* Li4Y3PuSe8 [R-3m]: r2SCAN shifted to the HSE06 gap calculated absorption threshold measured from the band-gap energy 0.22 eV, E_onset (direct absorption, α = 10/μm) 3.62 eV, optical absorption coefficient for vertical transitions at a wavelength of 589 nm 0.00 per μm, theoretical maximum power conversion efficiency of a 0.5 μm thick solar cell from direct absorption 13.9 %
* Sr3Ca3TiS8 [R-3m]: r2SCAN+rVV10 shifted to the HSE06 gap calculated absorption threshold measured from the band-gap energy 0.03 eV, E_onset (direct absorption, α = 10/μm) 2.84 eV, optical absorption coefficient for vertical transitions at a wavelength of 589 nm 0.00 per μm, theoretical maximum power conversion efficiency of a 0.5 μm thick solar cell from direct absorption 10.8 %